trigonal AlIn5N6 (P3m1), (0001) in-plane biaxial strain of -0.75% | PBE | volume: 15 Å³ per atom
hexagonal AuBiS2 (P-6m2) | PBE | volume: 29 Å³ per atom
Cu2ClI (R-3m) | RPBE | volume: 22 Å³ per atom
orthorhombic CaO6PbRu2 (Imm2) | MACE-MPA-0 (machine-learned potential) | volume: 12 Å³ per atom